Simulation summary

Within hybrid DFT (HSE06), orthorhombic PtCu5TaTi (Pmm2) (-2.4% biaxial strain in the (001) plane) is found to have a density of states within about 0.2 eV of the Fermi level of 0.493 states/eV per atom.